Computed values

Compound; System; Functional; Remark; Result
amorphous SiO2 with a surface OH density of 4.1 nm⁻²; band of the scissor of SiH2 bonded to two O (one mode per cell) at the reacting site after the step O-H* + O-SiH3* → (O)2SiH2* + H2 (earlier: SiH3(NiPr2) binds at O-H and loses NiPr2 as HNiPr2), 1.5 nm² cell; GGA-PBEsol; "not checked against measurements; one small patch, and a learned potential made the glass; the product may have lower forms"; infrared intensity (per cell, field normal to the surface) 100 km/mol
otherwise H-covered Si(001)-2×1; band of the rock of SiH3 bonded to Ge (2 modes per cell) at the reacting site after the step SiH3Cl(g) → SiH3* + Cl* (at the two atoms of one dimer (bare Ge and bare Ge)), 2.4 nm² cell; GGA-PBEsol; "not checked against measurements; the product may have lower forms; rough, from few k-points"; infrared intensity (per cell, summed over both in-plane directions) 5.6 km/mol